At the HSE06 hybrid DFT level, Cr on Ga's site in zinc-blende GaP (space group F-43m) (in its lowest form at each charge) (remark: not checked against measurements) shows a relaxation volume in charge state -1 with the Fermi level at the valence band maximum of 2.9 Å3, a V_rel (q = -1, E_F = CBM) of 6.1 Å3, a lowest (most negative or least positive) strain derivative of the formation energy among defect orientations, (001) biaxial tension, charge state -1, Fermi level at the valence band maximum of -79 meV/%, a (dE_f/dε_∥)_max over orientations, (001) biaxial strain, tension positive, q = -1, E_F = E_VBM of 13 meV/%, a lowest slope of formation energy vs. tensile strain among defect orientations, uniaxial stress along [110], charge -1, Fermi level at the valence band maximum of -39 meV/% and a max ∂E_form/∂ε for [110] uniaxial stress, tension positive, maximum taken over orientations, charge state q = -1, ε_F = VBM of 6 meV/%.
According to DD-PBE0 on HSE06 geometries, substitutional La on the Hf site neighboring interstitial H (La_Hf–H_i) in polar orthorhombic HfO2 (space group Pca2_1, no. 29) (charge -1, spin 1/2, about C1 symmetry, nucleus: O with 4 Hf at 2.13 to 2.23 Å and 1 H at 2.30 Å, 2.3 Å from the atom with the most spin) (remark: this charge is never the stable one; the electron may be partly the host's own) has an a_iso(¹⁷O) of -14.5 MHz, a ¹⁷O anisotropic hfi parameter (A∥ − a)/2 of -6.15 MHz, a ¹⁷O NQCC of -1.36 MHz and a net unpaired spin inside the atomic Voronoi polyhedron of 0.035 electrons.
At the DD-PBE0 on HSE06 geometries level, substitutional F on the O site neighboring an O-site vacancy (FO–VO) in zircon (ZrSiO4) (charge 0, spin 1/2, about Cs symmetry, nucleus: Zr with 7 O at 2.08 to 2.29 Å and 1 F at 2.09 Å, 4.37 Å from the atom with the most spin) (remark: hardly checked against measurements for such a metal; this charge is never the stable one; much of the isotropic part may be the PAW potential's error; the isotropic part is numerically unsure by about 3 MHz; the orbital term is left out, and may be large; the isotropic part lacks core polarization) shows an isotropic ⁹¹Zr HFCC of -9.95 MHz.
According to ωB97M-V//ωB97X-D3(BJ), the gas-phase oxygen transfer Ir(C2H4)(acac) + N2O → IrO(C2H4)(acac) + N2 (acac: acetylacetonate) (remark: spin-contaminated) has a quantum tunnelling correction factor at 100 °C from the Eckart model for the singlet pathway's highest transition state of 1, a quantum tunnelling correction factor at 200 °C from the Eckart model for the singlet pathway's highest transition state of 1, a quantum tunnelling correction factor at 300 °C from the Eckart model for the singlet pathway's highest transition state of 1 and a quantum tunnelling correction factor at 400 °C from the Eckart model for the singlet pathway's highest transition state of 1.
At the r2SCAN meta-GGA level, substitutional Fe on the Y site (FeY) in bixbyite Y2O3 (global-minimum configuration found for each charge state) (remark: the supercell may bias an open shell's anisotropy; not checked against measurements) shows a lowest eigenvalue of the elastic dipole tensor in charge state +1, with the Fermi level at the VBM (positive for lattice expansion) of -18.6 eV, a median eigenvalue of P_ij for q = +1 and E_F = E_v (positive = lattice expansion) of -12.0 eV and a largest principal value of the elastic dipole tensor in charge state +1 with the Fermi level at the VBM (positive for lattice expansion) of -10.1 eV.
At the HSE06 hybrid DFT level, an O atom (bonded to 2 Si at 1.62 to 1.64 Å with an angle of 136°; 2.7 Å from the defect's centre; 0.1 Å into the Si from the interface) at interstitial O (charge 0; 0.5 Å into the Si from the interface) in a stack of Si4O5N2 layer on the (001) surface of silicon (remark: one small model of the interface) shows a q_O (IAO, ground state) of -0.91 e.
According to CCSD(T) with measured sublimation enthalpies and rev-vdW-DF2's formation energy of the solid, the reaction of Ti(C6H6)2(g) with 2 SiHCl3(g) and 20 H2(g) to give TiSi2(s), 12 CH4(g) and 6 HCl(g) has a change in enthalpy on reaction, ΔH, at 298 K of -8.48 eV.
According to LAK on r²SCAN geometries, an O atom (bonded to 1 In and 2 Ga at 1.84 to 2.08 Å) in amorphous oxide with a metal composition of In:Ga:Zn = 2:3:1 (quenched sample no. 6, free of defects) (remark: such values missed their lab check; a learned potential made the glass; the sign means little, as η is near 1) has a ¹⁷O quadrupole coupling constant (C_Q) of 3.53 MHz.
At the RPBE//rev-vdW-DF2 level, the reaction Sc(CH3NC(CH3)NCH2)Cp2* → ScCp2* + CH3NC(CH3)NCH2* on Sc/Si-terminated ScSi(010) (axes c < a < b) (remark: an adsorbate's ring lies on the surface, and has nearly left its metal; only an estimate, as no saddle converged) shows an activation energy from the adsorbed reactant of 0.82 eV.
At the optB88-vdW//rev-vdW-DF2 level, the reaction (CH3)2NNH2* → N(CH3)2* + NH2* on Ru(0001) precovered with 9.8 NH per nm² (1.02 nm² cell) (remark: the same calculation in rev-vdW-DF2 missed its lab check on clean surfaces' barriers; the layer rearranges into a higher form than its reference, and a lower one may exist) shows an activation energy from the adsorbed reactant of 0.69 eV.
According to DFT (PBEsol), antipolar orthorhombic (Pbca) ZrO2 doped with 12.5 cat.% Sc, charge-compensated by oxygen vacancies on 3.12% of the O sites (Zr28Sc4O62 SQS supercell, one configuration, matched to the polar phase's (001) plane at +2% biaxial strain, own lowest-energy orientation) (remark: not checked against measurements; the polar phase is strongly distorted) has a ΔE relative to the polar Pca2_1 film of -11.0 meV per formula unit.
According to optB86b-vdW on r²SCAN geometries, K migration by the vacancy mechanism in VN (space group P-6m2) (on V's site, paired with a vacancy of V) (remark: not checked against measurements; a structure wasn't relaxed in its final electronic state; activation energies built on it missed their lab check) has a migration energy in the (001) plane of 2.88 eV, an upper limit on the migration energy for diffusion in all three dimensions of 3.03 eV and a maximum saddle-point energy of the dopant-moving jumps, with the lowest dopant–vacancy pair as zero of 0.40 eV.
At the rev-vdW-DF2 level, the band of the bend of OH bonded to Si (mixed with the Si-O stretch of OH bonded to Si; motion of the slab's own bonds; one mode per cell) at the reacting site before the step O-H* + Hf(NEt2)4 → O-Hf(NEt2)3* + HNEt2 on SiO2(101) (α-cristobalite, 4.9 single silanols/nm²) (cell covering 1.6 square nanometres) (remark: not checked against measurements) shows an IR intensity per cell with the field normal to the surface of 11 km/mol.
At the PBEsol on r²SCAN+rVV10 geometries level, a ferroelectric Pca2_1 ZrO2(001) film sandwiched between Ti-terminated TiN(111) electrodes under short-circuit conditions (8 cation planes thick, rock-salt TiN strained to fit the film, abrupt single-domain model, polarization counted from cubic fluorite, with 1/2 F added for each outermost cation at its top interface, polarized toward the top interface) (remark: not checked against measurements) shows an electric field across the film thickness (negative when opposing the polarisation) of -0.1 MV/cm.
At the PBEsol on HSE06 geometries level, substitutional Ag on the Zn site neighboring substitutional Ga on the Zn site (AgZn–GaZn) in ZnO (charge +1, spin 1/2, about C1 symmetry, nucleus: Zn with 4 O at 1.96 to 1.99 Å, 3.08 Å from the atom with the most spin) shows a ⁶⁷Zn quadrupolar coupling constant C_Q of 6.78 MHz and a net unpaired spin inside the atomic Voronoi polyhedron of 0.010 electrons.
According to r²SCAN+rVV10, (0001)-oriented wurtzite-type AlN between Ru(0001) electrodes at zero bias (8 cation planes thick, hcp Ru strained to fit the film, abrupt single-domain model, with 2/3 N added for each outermost cation at its top interface, polarized away from the top interface, planes counted from the interface that the polarization points away from) (remark: not checked against measurements) has an out-of-plane polar cation–anion displacement in cation layer 1 of 0.56 angstrom, an out-of-plane polar cation–anion displacement in cation layer 2 of 0.61 angstrom, an out-of-plane polar cation–anion displacement in cation layer 3 of 0.61 angstrom, an out-of-plane polar cation–anion displacement in cation layer 4 of 0.61 angstrom, an out-of-plane polar cation–anion displacement in cation layer 5 of 0.61 angstrom and an out-of-plane polar cation–anion displacement in cation layer 6 of 0.61 angstrom.
At the G0W0@ωB97X-D3(BJ)//ωB97X-D3(BJ) level, gaseous MoO2Cl2(thf) (name: dichlorodioxo(tetrahydrofuran)molybdenum) (remark: not checked against measurements) shows a binding energy of occupied level 1, counted from the highest, with levels of like energy grouped of 11.1 eV, a binding energy of occupied level 2, counted from the highest, with levels of like energy grouped of 11.4 eV, a binding energy of occupied level 3, counted from the highest, with levels of like energy grouped of 11.4 eV, a binding energy of occupied level 4, counted from the highest, with levels of like energy grouped of 11.6 eV, a binding energy of occupied level 5, counted from the highest, with levels of like energy grouped of 11.8 eV and a binding energy of occupied level 6, counted from the highest, with levels of like energy grouped of 12.4 eV.
At the HSE06-D3(BJ)//r²SCAN+rVV10 with a ωB97M-V cluster correction level, the etch step Cl2(g) → Cl (on a further Br) + Cl (on a further Ge), with the surface's Ge-Br parted, which frees BrCl (the first reaction of Cl2 near the Ge-Ge back bond of (*Ge)3GeBr) on Ge(111) capped by a monolayer of Br, one on each topmost Ge (simulation cell with a 1.25 nm² cross-section parallel to the surface) (remark: not checked against measurements) shows a reactant adsorption energy before reaction (negative means binding) of -0.16 eV and an E(product) − E(separated reactants) of -0.46 eV.
According to HISS + transition-state theory with r²SCAN prefactors, V_O in a-In-Si-O (In:Si = 5:1) (mean value over the sites) (remark: a learned potential made the glass; not checked against measurements) has a common logarithm of the vacancy jump frequency in s⁻¹ over the lowest barrier, charge state +2, at 100 °C of 2.7, a common logarithm of the vacancy jump frequency in s⁻¹ over the lowest barrier, charge state +2, at 250 °C of 5.7 and a common logarithm of the vacancy jump frequency in s⁻¹ over the lowest barrier, charge state +2, at 400 °C of 7.3.
At the HSE06-D3(BJ)//r²SCAN+rVV10 level, the reaction O-H* + Al2Me6 → O-Al2Me5* + CH4 (first ligand exchange) on hydroxylated α-Al2O3(0001), with 15.3 bridging OH per nm² (1.37 nm² cell) (remark: not checked against measurements) shows a reaction energy with reactants and products at infinite separation of -2.40 eV, an energy of the separated products relative to the separated reactants for the best site identified of -2.51 eV, a pre-desorption reaction energy E_rxn (vs. separated reactants) of -2.65 eV and a gaseous product desorption energy of 0.25 eV.
At the HSE06 on r²SCAN geometries level, GaSb (F-43m) with Mg on 6.25% of the Ga sites (1.1×10²¹ cm⁻³) (periodic array of neutral dopants, at the undoped r2SCAN+rVV10 lattice, no spin-orbit coupling) (remark: this method missed its lab check) shows a calculated host band gap change from the same number of free holes alone (jellium countercharge, no dopant atoms) of -0.028 eV, an optical bandgap increase of the undoped host with as many holes in a homogeneous neutralizing background of 0.669 eV, a hole effective mass from the plasma frequency (undoped host in jellium, same p) of 0.349 mₑ and an unscreened plasmon energy of the undoped host at matched hole density in a homogeneous neutralizing background of 2.08 eV.
According to HSE06-D3(BJ)//r²SCAN+rVV10, the reaction Ga(C2H5)3(g) + NH2* → NH(Ga(C2H5)2)* + C2H6(g) (exchange with a surface group; the two bonds swap partners) at a surface In atom on InN(0001) with co-adsorbed H on surrounding sites (H on 3 of every 4 surface atoms, including a neighbouring In, 1.30 nm² slab cell) (remark: not checked against measurements; the surface rearranged as it relaxed) has an energy of the separated products relative to the separated reactants of -1.15 eV, a pre-desorption reaction energy, from separated reactants to adsorbed products of -1.68 eV and a product desorption energy of 0.53 eV.
At the r2SCAN meta-GGA level, an O atom (bonded to 3 Ga; 3.24 Å from the defect) at an O vacancy holding one H (charge -1; as H on metal; the missing O was bonded to 3 In and 1 Ga; nearest metals In at 1.6 Å, Ga at 1.7 Å, In at 2.4 Å, In at 2.4 Å and Ga at 3.6 Å) in amorphous In-Ga oxide (In:Ga = 1:1) (remark: such values missed their lab check; a learned potential made the glass; metals trap two of the electrons, and in HSE06 such forms are almost never as stable as charge +1) shows a ¹⁷O quadrupole coupling constant (C_Q) of 7.07 MHz and an electric field gradient asymmetry parameter of 0.11.
At the r²SCAN+rVV10 level, an isolated Al adatom on Cu(110) under 3% biaxial compressive strain (remark: this method missed its lab check on metal adatoms; the adatom is metastable, as it's lower once it enters or rearranges the surface) shows an E_b of the adatom relative to the free atom (negative = bound) of -4.165 eV.
According to binary-encounter-Bethe (BEB) theory on G0W0 levels//ωB97X-D3(BJ), gaseous Mo(NtBu) (name: (tert-butylimido)molybdenum) (remark: not checked against measurements; a ground state's spin is unsure) has a total EI cross section (8 eV) of 1.01 Å², a total EI cross section (10 eV) of 2.28 Å², a total EI cross section (12 eV) of 3.65 Å², a total EI cross section (15 eV) of 6.13 Å², a total EI cross section (20 eV) of 10.6 Å² and a total EI cross section (30 eV) of 16.4 Å².
According to LAK on r²SCAN geometries, an O atom (bonded to 3 In and 1 Zn at 1.99 to 2.43 Å) in amorphous In-Zn oxide (In:Zn = 1:2) (defect-free, quenched sample 7) (remark: such values missed their lab check; a learned potential made the glass) has a ¹⁷O quadrupole coupling constant (C_Q) of 2.84 MHz.
At the r²SCAN with semicore states level, an In atom (bonded to 5 O at 2.08 to 2.15 Å) in a-InZnO (In:Zn = 2:1) (quenched sample no. 7, free of defects) (remark: such values missed their lab check, which had only other elements; a learned potential made the glass) shows a ¹¹⁵In nuclear quadrupole coupling constant (C_Q) of 230 MHz.
At the LAK on r²SCAN geometries level, α-Ga2O3 (R-3c) with Mo/(Mo+Ga) = 3.12% (1.3×10²¹ cm⁻³) (neutral dopants arranged periodically, fixed undoped r2SCAN cell, without spin-orbit interaction) (remark: not checked against measurements) shows a conduction band velocity normalized to the undoped band's at the level one electron per dopant would reach (corrected for the dopant array's band folding) of 0.98, a Bloch spectral weight of the unfolded CB where E_F would lie if each dopant donated one electron of 96 %, a Mo-derived fraction of the conduction band (CB) at the nominal Fermi level for one electron per impurity of 1.1 % and a host CB weight on the substitution site before doping (at E_F for one electron per dopant) of 1.7 %.
At the r²SCAN with semicore states level, an O atom (bonded to 3 Ga and 1 Zn at 1.87 to 2.17 Å) in amorphous oxide with a metal composition of In:Ga:Zn = 1:4:1 (quenched sample no. 7, free of defects) (remark: such values missed their lab check; a learned potential made the glass) shows a ¹⁷O quadrupole coupling constant (C_Q) of -3.07 MHz.
At the r²SCAN+rVV10 level, a C atom (in C11H10Co2O5; bonded to O and Co, and to 3 Co of the surface; one of 3 alike) of the adsorbed product of the step CCTBA → CO* + C11H10Co2O5* (CCTBA dissociates at its Co-C bond) on bare (0001)-oriented cobalt surface (coverage 1.19 × 10¹⁴ cm⁻²) (remark: the product may have lower forms) shows a C-O bond distance of 1.21 angstrom, a C-Co bond distance of 1.81 angstrom, a distance from C to the nearest surface Co atom of 2.15 angstrom, a d_max(C–Co_surf) of 2.18 angstrom and a Δz above the uppermost heavy atom of the adsorbate-free surface of 1.7 angstrom.
According to PBE0-D3(BJ)//ωB97X-D3(BJ), the gas-phase formation of Mo(SiCl3)Cl3 and SiCl4 from MoCl4 and Si2Cl6 by silylation (remark: not checked against measurements) has a ΔH of reaction at 298 K of -15.1 kJ/mol.
At the DFT-LDA level, (In, Cl) co-doped anatase TiO2 (1 In_Ti + 1 Cl_O in 16 f.u.) (most stable arrangement found, zero stress, space-group symmetry Pm, ideal anatase cell axes ordered a ≤ b, clamped single domain, 0 K) (remark: the same calculation in r2SCAN+rVV10 missed its lab check; the cell is polar, so this may be a frozen ferroelectric's response) shows an orientationally averaged static dielectric constant of 58.0, a static dielectric tensor component ε_aa of 78.7, a static ε_r along b of 69.8 and a static dielectric tensor component ε_cc of 25.4.